Calculated properties

HfZrO₄ in Pc, F-for-O substitution, 1Hf+2Zr-coordinated O site (mean 2.11 Å), net spin polarization 1 μB in the 0 charge state and 0 μB in the -1 charge state / DFT (r2SCAN) (remark: one charge would lose its carrier to a band; this method missed its lab check) / E(0/−1) - E_VBM: 4.52 eV / E_CBM - E(0/−1): -0.05 eV
bixbyite La₂O₃, Pd-for-La substitution, at the 8a Wyckoff position with 6 O nearest neighbours, average distance 2.45 Å / DD-RSH-CAM (remark: less sure for a partly filled d or f shell; r2SCAN misplaces the host's 4f levels; the host's gap may be too wide) / E(+1/−1) - E_VBM: 2.41 eV / E_CBM - E(+1/−1): 3.81 eV / E(−1/−2) - E_VBM: 3.55 eV / E_CBM - E(−1/−2): 2.66 eV / E(−2/−3) - E_VBM: 4.31 eV / E_CBM - E(−2/−3): 1.91 eV
monoclinic As₂Se₃, Au-for-As substitution, 4e position, CN = 3 (Se), average neighbour distance 2.43 Å / r²SCAN+rVV10 with HSE06 band edges (remark: spin-orbit coupling matters here, and is left out; less sure for a partly filled d or f shell; a charge may not be stable; a lower state may be missing) / E(+2/+1) - E_VBM: 0.24 eV / E_CBM - E(+2/+1): 1.75 eV
Ge4Se3S in P-1, Sn on S's site, an ordered alloy / r²SCAN+rVV10 with HSE06 band edges (remark: a charge may not be stable) / E(+4/+2) - E_VBM: 0.13 eV / E_CBM - E(+4/+2): 1.32 eV / E(+2/0) - E_VBM: 0.29 eV / E_CBM - E(+2/0): 1.17 eV
tetragonal InAlP₂ in P4̄m2, Sr-for-In substitution / r²SCAN with HSE06 band edges + a polaron self-interaction correction (remark: may be too deep; this method missed its lab check) / E(0/−1) - E_VBM: 0.56 eV / E_CBM - E(0/−1): 1.70 eV
m-HfO₂, complex formed by an In-for-Hf substitution and a Nb-for-Hf substitution, overall spin moment 1 μB when the defect charge is +1, 0 μB when it is 0 / HISS (remark: the host itself traps this carrier about as well; this method missed its lab check) / E(+1/0) - E_VBM: 0.93 eV / E_CBM - E(+1/0): 5.65 eV
4H-SiC, complex formed by a B-for-Si substitution and a native C interstitial, lowest formation energy configuration for each q / DD-r²SCAN (remark: its two charges lie on unlike sites or axes; not checked against measurements) / E(+1/0) - E_VBM: 1.80 eV / ∂(ε(+1/0) − E_VBM)/∂P: 5 meV/GPa / shift per unit pressure of the (+1/0) trap depth measured from the conduction band edge, E_C − E_T: -2 meV/GPa
c-BN, complex formed by a Mg-for-B substitution and a Si-for-B substitution, lowest formation energy configuration for each q / DD-r²SCAN (remark: not checked against measurements) / E(+1/0) - E_VBM: 0.47 eV / ∂(ε(+1/0) − E_VBM)/∂P: 0 meV/GPa / shift per unit pressure of the (+1/0) trap depth measured from the conduction band edge, E_C − E_T: 3 meV/GPa
trigonal LiNbO₃, Pt interstitial / G0W0 from r²SCAN + r²SCAN relaxation energies (remark: a lower state may be missing; spin-orbit coupling matters here, and is left out; less sure for a partly filled d or f shell; the host's gap is unsure; the guest may have taken a host atom's site; not converged with the cell's size; not checked against measurements) / E(+2/0) - E_VBM: 3.42 eV
alpha-Al2O3 in R-3c, Te on O's site, net spin 0 μB at charge +2 and 1 μB at charge +1 / hybrid DFT (HSE06) / E(+2/+1) - E_VBM: 3.54 eV / E_CBM - E(+2/+1): 4.58 eV
MgZn3Se4 in P-43m, interstitial W, an ordered alloy / hybrid DFT (HSE06) (remark: a lower state may be missing; spin-orbit coupling matters here, and is left out; less sure for a partly filled d or f shell; the host's gap may be too narrow; this method missed its lab check) / E(+3/+2) - E_VBM: 0.94 eV / E_CBM - E(+3/+2): 1.70 eV / E(+2/+1) - E_VBM: 1.72 eV / E_CBM - E(+2/+1): 0.92 eV / E(+1/0) - E_VBM: 2.41 eV / E_CBM - E(+1/0): 0.23 eV
β-Si₃N₄, complex formed by a Ti-for-Si substitution and a H interstitial, spin state with total moment 1 μB for defect charge 0 and 0 μB for defect charge -1, metastable form of the defect at charge 0 / hybrid DFT (HSE06) / E(0/−1) - E_VBM: 1.96 eV / E_CBM - E(0/−1): 3.81 eV
β-Ga2O3 in C2/m, K on Ga's site, on the 4i site with 6 O neighbours at a mean 2.00 Å / DD-RSH-CAM (remark: the host's gap may be too wide) / E(0/−1) - E_VBM: 2.61 eV / E_CBM - E(0/−1): 3.11 eV
wurtzite GaN in P6₃mc, complex formed by a P-for-N substitution and a H interstitial, spin state with total moment 1 μB for defect charge 0 and 0 μB for defect charge -1, metastable form of the defect at charge 0 / hybrid DFT (HSE06) (remark: one charge is never the lowest (negative U)) / E(0/−1) - E_VBM: 1.74 eV / E_CBM - E(0/−1): 1.47 eV
zircon-type ZrSiO₄, Be-for-Si substitution / hybrid DFT (HSE06) (remark: a charge may not be stable; the host's gap may be too narrow) / E(+2/+1) - E_VBM: 0.19 eV / E_CBM - E(+2/+1): 6.27 eV / E(+1/0) - E_VBM: 1.17 eV / E_CBM - E(+1/0): 5.29 eV / E(0/−1) - E_VBM: 1.29 eV / E_CBM - E(0/−1): 5.17 eV
rhombohedral Bi2Se3 in R-3m, Si on Se's site, on the 6c site with 3 Bi neighbours at a mean 2.85 Å / r²SCAN+rVV10 with HSE06 band edges (remark: spin-orbit coupling matters here, and is left out; a charge may not be stable; this method missed its lab check) / E(0/−2) - E_VBM: 0.76 eV / E_CBM - E(0/−2): 0.05 eV
luzonite Ga₃AlAs₄ in P4̄3m, Ni-for-Al substitution, ordered alloy / hybrid DFT (HSE06) (remark: less sure for a partly filled d or f shell; this method missed its lab check) / E(0/−1) - E_VBM: 0.24 eV / E_CBM - E(0/−1): 1.43 eV
monoclinic InGaZnO₄ in P2/m, complex formed by a N-for-O substitution and a Zn antisite on the Ga site, cation-ordered structure, O site coordinated by 2 Ga + 2 Zn, average distance 1.99 Å, total magnetic moment 2 μB for q = +2 and 1 μB for q = +1, metastable configuration for q = +1 / hybrid DFT (HSE06) (remark: one charge is never the lowest (negative U)) / E(+2/+1) - E_VBM: 1.88 eV / E_CBM - E(+2/+1): 1.14 eV
cubic Al₄Sb₃As in P4̄3m, F-for-As substitution, ordered alloy / DD-RSH-CAM (remark: a charge may not be stable; spin-orbit coupling matters here, and is left out) / E(0/−2) - E_VBM: 1.20 eV / E_CBM - E(0/−2): 0.28 eV
rhombohedral perovskite LaAlO₃, Mn-for-Al substitution, overall spin moment 3 μB when the defect charge is +1, 4 μB when it is 0 / DD-r²SCAN / E(+1/0) - E_VBM: 2.88 eV / E_CBM - E(+1/0): 3.37 eV
B-Nb₂O₅, Be-for-Nb substitution / hybrid DFT (HSE06) (remark: a charge may not be stable; the host's gap is unsure) / E(+3/+2) - E_VBM: 1.11 eV / E_CBM - E(+3/+2): 2.97 eV / E(+2/+1) - E_VBM: 1.22 eV / E_CBM - E(+2/+1): 2.86 eV / E(+1/0) - E_VBM: 1.27 eV / E_CBM - E(+1/0): 2.81 eV
wurtzite CdS, Re-for-Cd substitution / r²SCAN+rVV10 with HSE06 band edges (remark: spin-orbit coupling matters here, and is left out; less sure for a partly filled d or f shell) / E(+2/+1) - E_VBM: 0.98 eV / E_CBM - E(+2/+1): 1.25 eV / E(+1/0) - E_VBM: 2.07 eV / E_CBM - E(+1/0): 0.16 eV
wurtzite BeO, complex formed by a F-for-O substitution and the Be vacancy, lowest formation energy configuration for each q / hybrid DFT (HSE06) (remark: the spin is unsure; not checked against measurements) / E(+1/0) - E_VBM: 1.16 eV / ∂(ε(+1/0) − E_VBM)/∂P: 0 meV/GPa / shift per unit pressure of the (+1/0) trap depth measured from the conduction band edge, E_C − E_T: 50 meV/GPa
zinc-blende ZnS in F4̄3m, Cu-for-Zn substitution, overall spin moment 1 μB when the defect charge is 0, 0 μB when it is -1 / DFT (r2SCAN) (remark: this method missed its lab check) / E(0/−1) - E_VBM: 0.72 eV / E_CBM - E(0/−1): 1.99 eV; vs measured: ZnS (zinc blende, F-43m): defect level above the valence band = 1.2 eV (for Cu, acceptor)